Task: estimate the r2SCAN result for Ni2MnGa (#139).
Answer: shear modulus 69 GPa and elastic modulus (E) 183 GPa

Task: estimate the r2SCAN result for FeSi2S5 (#20).
Answer: average volume per atom 21.4 Å3/atom

Task: estimate the r2SCAN+rVV10 result for CrB2O3F2 (#8).
Answer: average volume per atom 9.6 Å3/atom

Q: What does r2SCAN+U give for LiFeSiO4 (#33)?
A: The net magnetization is 0.00 μB per atom.

Q: What does HSE06 give for NaGa2AlF6 (#225)?
A: The computed minimum direct band gap is 5.14 eV.

Q: What does r2SCAN give for La3Co (#62)?
A: The largest local moment is 0.08 μ_B, the μ_0M is 0.04 T, the magnitude of the spin polarisation P at the Fermi energy is 25 % and the ferromagnetic stabilization energy relative to the lowest competing magnetic order is 10 meV per magnetic atom.

Task: estimate the r2SCAN+rVV10 result for GdOI2 (C2/m).
Answer: computed minimum direct band gap 1.72 eV

Task: estimate the HSE06 result for Ra2BaCl6 (P-62m).
Answer: computed band gap 5.89 eV

Q: What does PBEsol give for Pb2HfTiO6 (#160) (compare: mixture)?
A: The V_0 (PBEsol) is 13.08 Å3/atom and the E_form at the PBEsol level is -2.462 eV per atom.

Task: estimate the r2SCAN+rVV10 result for KCu2NbS4 (#40).
Answer: density 3.53 g/cm^3, energy above the convex hull of competing phases -10 meV per atom and E_coh per atom 4.51 eV per atom

Task: estimate the r2SCAN+D4 result for Lu2SbS3I3 (#11).
Answer: average volume per atom 33.6 Å3/atom

Task: estimate the r2SCAN result for ScPdZn2 (#63).
Answer: bulk modulus B 107 GPa